Simulation summary

Crystal, System, Method, Remark, Result
α-cristobalite SiO2(101) with 4.9 single silanols per nm², "reaction O-Co(iPr-amd)* + H2 → O-CoH* + HiPr-amd (co-reactant's ligand exchange; following O-H* + Co(iPr-amd)2 → O-Co(iPr-amd)* + HiPr-amd; the grafted Co is bonded to one O and one OH of the surface; iPr-amd = N,N'-diisopropylacetamidinato), 1.63 nm² cell", transition-state theory on rev-vdW-DF2//r²SCAN+rVV10, r2SCAN+rVV10 missed its lab check on barriers; the products lie above the transition state; the reference surface isn't in its lowest form; the reference surface relaxed to a lower form, "log10(rate/s⁻¹) per free site from the gas at 1 Torr, 100 °C -2.7; log10(rate/s⁻¹) per free site from the gas at 1 Torr, 200 °C -1.4; log10(rate/s⁻¹) per free site from the gas at 1 Torr, 300 °C -0.5; log10(rate/s⁻¹) per free site from the gas at 1 Torr, 400 °C 0.1"
H-terminated Si0.5Ge0.5(100)-(2×1) with one H per dimer atom, "etch step (*Ge)(*Si)(*SiH)GeF + HF(g) → (*Si)(*SiH)GeF2 + *GeH (HF breaking the Ge-Ge back bond), at the Ge initially bonded to F (1.77 Å), Si (2.40 Å), Si (2.47 Å) and Ge (2.44 Å), breaking its 2.44 Å bond, 1.22 nm² cell", transition-state theory on rev-vdW-DF2//r²SCAN+rVV10, r2SCAN+rVV10 missed its lab check on barriers; one random arrangement of the alloy, log10(r/s⁻¹) for barrier crossing per vacant site from the gas at 1 Torr and 25 °C -16.0; log10(r/s⁻¹) for barrier crossing per vacant site from the gas at 1 Torr and 250 °C -8.0; log10(r/s⁻¹) for barrier crossing per vacant site from the gas at 1 Torr and 600 °C -3.6; base-10 logarithm of the first-order rate constant in s⁻¹ for reaction of the adsorbed reactant at 25 °C -14.0; base-10 logarithm of the first-order rate constant in s⁻¹ for reaction of the adsorbed reactant at 250 °C -2.7; base-10 logarithm of the first-order rate constant in s⁻¹ for reaction of the adsorbed reactant at 600 °C 3.3
bare α-Al2O3(0001), "reaction SiCl4 → SiCl3* + Cl* (dissociative adsorption), in-plane supercell area of 1.37 nm²", transition-state theory on RPBE//r²SCAN+rVV10, r2SCAN+rVV10 missed its lab check on barriers, log10(r/s⁻¹) per free site from the gas at 1 Torr and 100 °C -15.3; log10(r/s⁻¹) per free site from the gas at 1 Torr and 200 °C -11.8; log10(r/s⁻¹) per free site from the gas at 1 Torr and 300 °C -9.5; log10(r/s⁻¹) per free site from the gas at 1 Torr and 400 °C -7.9
H-Ge(111) surface with each top Ge atom singly terminated, "etch step (*Ge)2Ge(OH)2 + HF(g) → (*Ge)GeF(OH)2 + *GeH (HF breaking the Ge-Ge back bond; once the site has reacted with 1 H2O), simulation cell of 1.25 nm²", transition-state theory on HSE06-D3(BJ)//r²SCAN+rVV10, r2SCAN+rVV10 missed its lab check on barriers; a higher saddle may lie on the way, log10(r/s⁻¹) for barrier crossing per vacant site from the gas at 1 Torr and 25 °C -19.2; log10(r/s⁻¹) for barrier crossing per vacant site from the gas at 1 Torr and 250 °C -9.9; log10(r/s⁻¹) for barrier crossing per vacant site from the gas at 1 Torr and 600 °C -4.8; base-10 logarithm of the first-order rate constant in s⁻¹ for reaction of the adsorbed reactant at 25 °C -17.8; base-10 logarithm of the first-order rate constant in s⁻¹ for reaction of the adsorbed reactant at 250 °C -4.6; base-10 logarithm of the first-order rate constant in s⁻¹ for reaction of the adsorbed reactant at 600 °C 2.5
"β-Si3N4(0001) (F: 6.0 nm⁻², NH: 6.0 nm⁻²)", "etch step (*N)2(*NH)SiF + HF(g) → (*N)(*NH)SiF2 + *NH (HF breaking the Si-N back bond (to *N)), simulation cell of 1.50 nm²", transition-state theory on HSE06-D3(BJ)//r²SCAN+rVV10 with a CCSD(T) cluster correction, r2SCAN+rVV10 missed its lab check on barriers, log10(r/s⁻¹) for barrier crossing per vacant site from the gas at 1 Torr and 25 °C -17.2; log10(r/s⁻¹) for barrier crossing per vacant site from the gas at 1 Torr and 250 °C -9.0; log10(r/s⁻¹) for barrier crossing per vacant site from the gas at 1 Torr and 600 °C -4.5
"Si(110), with one H on each top Si atom", "etch step (*Si)(*SiH)Si(OH)2 + H2O(g) → (*Si)Si(OH)3 + *SiH2 (H2O breaking the Si-Si chain bond; once the site has reacted with 1 H2O), 1.25 nm² cell", transition-state theory on HSE06-D3(BJ)//r²SCAN+rVV10 with a CCSD(T) cluster correction, r2SCAN+rVV10 missed its lab check on barriers, log10(r/s⁻¹) for barrier crossing per vacant site from the gas at 1 Torr and 25 °C -22.1; log10(r/s⁻¹) for barrier crossing per vacant site from the gas at 1 Torr and 250 °C -11.8; log10(r/s⁻¹) for barrier crossing per vacant site from the gas at 1 Torr and 600 °C -6.2; base-10 logarithm of the first-order rate constant in s⁻¹ for reaction of the adsorbed reactant at 25 °C -18.0; base-10 logarithm of the first-order rate constant in s⁻¹ for reaction of the adsorbed reactant at 250 °C -5.2; base-10 logarithm of the first-order rate constant in s⁻¹ for reaction of the adsorbed reactant at 600 °C 1.6
"GeO2(110) (rutile, P4_2/mnm, clean surface)", "etch step *GeCl2 + HCl(g) → *GeCl2-Cl + H (on 1 O) (HCl splitting its H-Cl bond; once the site has reacted with 2 HCl), simulation cell of 1.07 nm²", transition-state theory on r²SCAN+rVV10, not checked against measurements; sensitive to the slab's thickness, log10(r/s⁻¹) for barrier crossing per vacant site from the gas at 1 Torr and 25 °C -8.3; log10(r/s⁻¹) for barrier crossing per vacant site from the gas at 1 Torr and 250 °C -3.7; log10(r/s⁻¹) for barrier crossing per vacant site from the gas at 1 Torr and 600 °C -1.2; base-10 logarithm of the first-order rate constant in s⁻¹ for reaction of the adsorbed reactant at 25 °C -7.2; base-10 logarithm of the first-order rate constant in s⁻¹ for reaction of the adsorbed reactant at 250 °C 0.9; base-10 logarithm of the first-order rate constant in s⁻¹ for reaction of the adsorbed reactant at 600 °C 5.3
"adsorbate-free, SrO-terminated (001) slab of tetragonal SrTiO3", "etch step SF6(g) → 2 F (each on 2 Sr) + SF4 (on 1 Sr), where the SF4 is held only through its F, with no bond from its S to the surface (SF6 breaking its S-F bond), surface area of 1.21 nm² per cell", transition-state theory on RPBE//r²SCAN+rVV10, not checked against measurements; a spin crossing wasn't calculated, "log10(rate/s⁻¹) per free site, from the gas at 1 Torr and 25 °C 1.2; log10(rate/s⁻¹) per free site, from the gas at 1 Torr and 250 °C 2.5; log10(rate/s⁻¹) per free site, from the gas at 1 Torr and 600 °C 3.5"
"β-phase Ga2O3(010) surface after hydroxylation, with areal densities of 5.8 nm⁻² for terminal OH and 5.8 nm⁻² for bridging OH", "reaction O-Sn(iPr)(NMe2)2* + H2O → O-Sn(iPr)(NMe2)(OH)* + HNMe2 (co-reactant's ligand exchange; following O-H* + Sn(iPr)(NMe2)3 → O-Sn(iPr)(NMe2)2* + HNMe2; the grafted Sn is bonded to one O and two OH of the surface), A = 1.37 nm² per surface cell", transition-state theory on ωB97M-V//r²SCAN+rVV10, r2SCAN+rVV10 missed its lab check on barriers; a barrierless path may exist; a higher saddle may lie on the way; the barrier may be largely the molecule's release from another site; the products lie above the transition state; the reference surface relaxed to a lower form, "log10(rate/s⁻¹) per free site from the gas at 1 Torr, 200 °C 0.0; log10(rate/s⁻¹) per free site from the gas at 1 Torr, 300 °C 0.1; log10(rate/s⁻¹) per free site from the gas at 1 Torr, 400 °C 0.3; log₁₀ of the first-order rate constant for reaction from the adsorbed state, in s⁻¹, at 100 °C -1.5; log₁₀ of the first-order rate constant for reaction from the adsorbed state, in s⁻¹, at 200 °C 1.4; log₁₀ of the first-order rate constant for reaction from the adsorbed state, in s⁻¹, at 300 °C 3.3"
bare 4H-SiC(11-20), "etch step CHF3(g) → CF2 (on 1 C and 1 Si) + F (on 1 Si) + H (on 1 C) (CHF3 breaking its C-F bond), surface area of 1.07 nm² per cell", transition-state theory on r²SCAN+rVV10, not checked against measurements; other bonds change too, "log10(rate/s⁻¹) per free site, from the gas at 1 Torr and 600 °C 4.1; log10 of the first-order rate constant in s⁻¹ for reaction of the adsorbed reactant at 25 °C 11.4; log10 of the first-order rate constant in s⁻¹ for reaction of the adsorbed reactant at 250 °C 11.9; log10 of the first-order rate constant in s⁻¹ for reaction of the adsorbed reactant at 600 °C 12.2"